Simulation summary

BaCa3H4N4 (No. 107)
functional: HSE06
remark: doubtful: it includes the strain energy of another functional's geometry
mixing energy relative to BaHN and CaHN in the I4mm structure: 53.20 meV per atom